Simulation summary

calcium lanthanum arsenide (Ca3LaAs3) (R3c, no. 161) was studied in DFT-HSE06, where its computed least direct gap equals 1.60 eV and its computed band gap with spin-orbit coupling equals 0.97 eV. nickel cobalt molybdenum sulfide (NiCoMoS4) (Pm, no. 6) was studied in r²SCAN+rVV10 (remark: the magnetic order is undecided), where its magnetic moment equals 0.1 μB/atom.